According to the study of a defect in HSE06 (on r2SCAN+rVV10's structures), a Hᵢ center in sodium tin selenide Na₂SnSe₂ in Pnma, #62 has a HSE06 donor ionization energy of 0.78 eV and a deepest defect energy level above the VBM or below the CBM, whichever is closer (DFT-HSE06) of 0.78 eV.
According to a hydrogen-like model (on r2SCAN's band mass), a Hᵢ center in aluminum trihydride in R-3c, #167 has a HSE06 donor ionization energy of 0.04 eV and a deepest defect energy level above the VBM or below the CBM, whichever is closer (DFT-HSE06) of 0.04 eV.
According to the study of a defect in HSE06 (on r2SCAN's structures), a V_P center in magnesium aluminum phosphide Mg₃AlP₃ in P2₁/c, #14 has a HSE06 donor ionization energy of 0.72 eV, an EA − E_VBM of the defect (HSE06) of 2.45 eV and a depth of the deepest anion vacancy level from the nearest band edge (HSE06) of 0.77 eV.
According to the study of a defect in HSE06 (on r2SCAN's structures), a Hᵢ center in ordered Na₀.₅Li₀.₅O in P6₃/mmc, #194 has a HSE06 donor ionization energy of 3.09 eV, an EA − E_VBM of the defect (HSE06) of 1.09 eV and a deepest defect energy level above the VBM or below the CBM, whichever is closer (DFT-HSE06) of 1.09 eV.